Simulation summary

GeO6Ti2 (C222) by MACE-MPA-0+D3(BJ) (machine-learned potential) -> frequency of the lowest Γ-point optical mode (negative values denote imaginary frequencies) -67.83 cm^-1
TaWS4, sheet by GGA-PBEsol -> frequency of the lowest Γ-point optical mode (negative values denote imaginary frequencies) 114.0 cm^-1
SrPbH4 (P4/nmm) by PET-MAD-S 1.6+D3(BJ) (machine-learned potential) -> frequency of the lowest Γ-point optical mode (negative values denote imaginary frequencies) -282.5 cm^-1
AuIn2Sn2 (I4/mmm) by optB88-vdW -> frequency of the lowest Γ-point optical mode (negative values denote imaginary frequencies) 30.48 cm^-1